Within LAK on r²SCAN geometries, an O atom (neighbours Zn at 1.81 Å (which has 3 O), Ga at 1.83 Å (4 O), In at 2.10 Å (4 O); 3.99 Å from the defect) at an O vacancy holding one H (charge +1; as H on metal; the missing O was bonded to 2 In and 1 Ga; nearest metals In at 2.0 Å, Ga at 2.0 Å, In at 2.1 Å, Ga at 3.0 Å and In at 3.5 Å) in amorphous InGaZnO4 of low density (5.24 g/cm³) (remark: such values missed their lab check; a learned potential made the glass) is found to have a ¹⁷O quadrupole coupling constant (C_Q) of 5.34 MHz and an EFG asymmetry parameter η of 0.13. Within HSE06 on r²SCAN geometries, an O atom (bonded to 3 In at 2.08 to 2.12 Å) in a-InGaZnO (In:Ga:Zn = 2:1:1) (no defects, quench #5) (remark: such values missed their lab check; a learned potential made the glass) is found to have a ¹⁷O quadrupole coupling constant (C_Q) of 5.75 MHz. An O atom (bonded to 3 In and 1 Zn; 3.82 Å from the defect) at an O vacancy holding one H (charge +1; as H on metal; the missing O was bonded to 3 In and 1 Zn; nearest metals Zn at 1.8 Å, In at 2.1 Å, In at 2.5 Å, In at 2.6 Å and Zn at 3.6 Å) in a-InGaZnO (In:Ga:Zn = 3:1:2) was studied in HSE06 on r²SCAN geometries (remark: such values missed their lab check; a learned potential made the glass), where its ¹⁷O quadrupole coupling constant (C_Q) equals 1.72 MHz. An O atom (bonded to 3 Ga; 3.93 Å from the defect) at an O vacancy (charge +2; the missing O was bonded to 3 Ga; nearest metals Ga at 2.2 Å, Ga at 2.4 Å, Ga at 2.7 Å, Ga at 3.4 Å and Ga at 3.5 Å) in Ga2O3 in the amorphous phase was studied in HSE06 on r²SCAN geometries (remark: such values missed their lab check; a learned potential made the glass), where its ¹⁷O quadrupole coupling constant (C_Q) equals 5.12 MHz. Within HSE06 on r²SCAN geometries, an O atom (bonded to 2 Ga and 1 Zn; 3.95 Å from the defect) at interstitial H (charge +1; as a hydroxyl; nearest metals Ga at 2.5 Å, Ga at 2.5 Å, Zn at 2.5 Å, Zn at 2.5 Å and Ga at 2.6 Å) in non-crystalline Ga-Zn oxide of metal composition Ga:Zn = 5:1 (remark: such values missed their lab check; a learned potential made the glass; includes a lasting rearrangement of the glass) is found to have a ¹⁷O quadrupole coupling constant (C_Q) of 5.57 MHz. Within LAK on r²SCAN geometries, an O atom (bonded to 4 Zn at 1.91 to 2.01 Å) in a-InGaZnO (In:Ga:Zn = 1:3:2) (no defects, quench #5) (remark: such values missed their lab check; a learned potential made the glass) is found to have a ¹⁷O quadrupole coupling constant (C_Q) of 1.74 MHz. Within r2SCAN, an O atom (bonded to 3 In at 2.04 to 2.16 Å) in a-InGaZnO (In:Ga:Zn = 3:1:1) (no defects, quench #3) (remark: such values missed their lab check; a learned potential made the glass) is found to have a ¹⁷O quadrupole coupling constant (C_Q) of 2.96 MHz and an EFG asymmetry parameter η of 0.83. An O atom (bonded to 4 In at 2.12 to 2.52 Å) in a-InGaZnO (In:Ga:Zn = 10:1:1) (no defects, quench #4) was studied in HSE06 on r²SCAN geometries (remark: such values missed their lab check; a learned potential made the glass), where its ¹⁷O quadrupole coupling constant (C_Q) equals 1.32 MHz. An O atom (bonded to 3 In and 1 Ga; 3.69 Å from the defect) at interstitial H (charge +1; as a hydroxyl; nearest metals In at 2.6 Å, Zn at 2.7 Å, In at 2.7 Å, In at 2.7 Å and In at 2.8 Å) in a-InGaZnO (In:Ga:Zn = 2:1:2) was studied in r2SCAN (remark: such values missed their lab check; a learned potential made the glass), where its ¹⁷O quadrupole coupling constant (C_Q) equals 3.73 MHz and its EFG asymmetry parameter η equals 0.30. An O atom (bonded to 2 Ga and 2 Zn; 3.15 Å from the defect) at an O vacancy holding one H (charge -1; as H on metal; the missing O was bonded to 1 Ga and 2 Zn; nearest metals Ga at 1.5 Å, Zn at 1.7 Å, Zn at 1.8 Å, Zn at 2.7 Å and Ga at 3.3 Å) in a-InGaZnO (In:Ga:Zn = 1:3:6) was studied in HSE06 on r²SCAN geometries (remark: such values missed their lab check; a learned potential made the glass; metals trap two of the electrons, and in HSE06 such forms are almost never as stable as charge +1), where its ¹⁷O quadrupole coupling constant (C_Q) equals 2.99 MHz. Within r2SCAN, an O atom (bonded to 1 In, 1 Ga and 1 Zn; 2.84 Å from the defect) at interstitial H (charge -1; as H on metal; nearest metals Zn at 1.6 Å, Ga at 1.9 Å, Zn at 2.3 Å, Ga at 2.8 Å and Ga at 3.0 Å) in a-InGaZnO (In:Ga:Zn = 2:3:1) (remark: such values missed their lab check; a learned potential made the glass; usually not the lowest form at this charge) is found to have a ¹⁷O quadrupole coupling constant (C_Q) of 4.19 MHz and an EFG asymmetry parameter η of 0.57. Within r2SCAN, an O atom (bonded to 1 Ga and 2 Zn; 2.97 Å from the defect) at interstitial H (charge -1; as a hydroxyl; nearest metals Ga at 2.3 Å, Zn at 2.4 Å, Zn at 2.5 Å, Ga at 2.6 Å and In at 2.8 Å) in amorphous In-Ga-Zn oxide (In:Ga:Zn = 1:1:2) (remark: such values missed their lab check; a learned potential made the glass; metals trap two of the electrons, and in HSE06 such forms are almost never as stable as charge +1; includes a lasting rearrangement of the glass) is found to have a ¹⁷O quadrupole coupling constant (C_Q) of 5.16 MHz and an EFG asymmetry parameter η of 0.13. An O atom (bonded to 2 Ga and 1 Zn; 3.55 Å from the defect) at an O vacancy holding one H (charge -1; as H on metal; the missing O was bonded to 3 Ga; nearest metals Ga at 1.8 Å, Ga at 2.2 Å, Ga at 2.4 Å, Ga at 2.8 Å and Zn at 3.2 Å) in a-InGaZnO (In:Ga:Zn = 1:4:1) was studied in HSE06 on r²SCAN geometries (remark: such values missed their lab check; a learned potential made the glass; it may ionize in a larger cell; metals trap two of the electrons, and in HSE06 such forms are almost never as stable as charge +1), where its ¹⁷O quadrupole coupling constant (C_Q) equals 5.27 MHz. An O atom (bonded to 1 In and 2 Zn at 1.92 to 2.05 Å) in non-crystalline In-Zn oxide of metal composition In:Zn = 1:1 (no defects, quench #2) was studied in r2SCAN (remark: such values missed their lab check; a learned potential made the glass), where its ¹⁷O quadrupole coupling constant (C_Q) equals 5.77 MHz and its EFG asymmetry parameter η equals 0.09. Within HSE06 on r²SCAN geometries, an O atom (of a hydroxyl; neighbours In at 2.23 Å (which has 6 O), In at 2.25 Å (6 O), In at 2.36 Å (6 O); H at 0.989 Å; 0.99 Å from the defect) at interstitial H (charge +1; as a hydroxyl; nearest metals In at 2.6 Å, In at 2.7 Å, In at 2.8 Å, In at 2.9 Å and In at 3.0 Å) in non-crystalline In-Ga oxide of metal composition In:Ga = 3:1 (remark: such values missed their lab check; a learned potential made the glass; includes a lasting rearrangement of the glass) is found to have a ¹⁷O quadrupole coupling constant (C_Q) of -5.34 MHz and an EFG asymmetry parameter η of 0.24. Within HSE06 on r²SCAN geometries, an O atom (bonded to 1 In, 1 Ga and 1 Zn at 1.82 to 2.16 Å) in a-InGaZnO (In:Ga:Zn = 5:1:3) (no defects, quench #1) (remark: such values missed their lab check; a learned potential made the glass) is found to have a ¹⁷O quadrupole coupling constant (C_Q) of 5.71 MHz. An O atom (bonded to 3 In; to 3 In and 1 Zn without the defect; 2.69 Å from the defect) at interstitial H (charge -1; as H on metal; nearest metals Zn at 1.6 Å, In at 1.9 Å, In at 2.4 Å, In at 3.1 Å and In at 3.2 Å) in amorphous In-Ga-Zn oxide (In:Ga:Zn = 4:2:3) was studied in LAK on r²SCAN geometries (remark: such values missed their lab check; a learned potential made the glass; usually not the lowest form at this charge; includes a lasting rearrangement of the glass; the sign means little, as η is near 1), where its ¹⁷O quadrupole coupling constant (C_Q) equals -3.46 MHz.